Within rev-vdW-DF2, the reaction cyclo[C(CHCH2)CHCHCHCHCH]* → cyclo[C(CHCH)CHCHCHCHCH]* + H* on Ru(10-11) (remark: this method missed its lab check) is found to have a reaction barrier measured from the adsorbed reactant of 0.42 eV and an energy of the activated complex relative to the reactant in the gas phase of -3.63 eV.
Within optB88-vdW//rev-vdW-DF2, the elementary step CCCC* → 2C2* on Al3Sc(111) (Al/Sc-terminated) (remark: the same calculation in rev-vdW-DF2 missed its lab check) is found to have a reaction barrier measured from the adsorbed reactant of 0.83 eV.